We ran r²SCAN+D3(BJ)-ATM on the (100) surface plane of CdGe2O5 [P-1, No. 2] (9.7 Å thick layer) and found that its ionization energy is 7.11 eV. When La4Zn2In [R-3m, No. 166] is calculated with PBEsol, the lattice constant a is 5.223 Å and the lattice constant c is 25.08 Å. When Hf4CrN3 [P63/mmc, No. 194] is calculated with MACE-MPA-0 (machine-learned potential), the formation energy is -1.23 eV/atom. We ran PET-MAD-S 1.6 (machine-learned potential) on AuCu2In4 [C2/m, No. 12] and found that its formation energy is -0.11 eV/atom.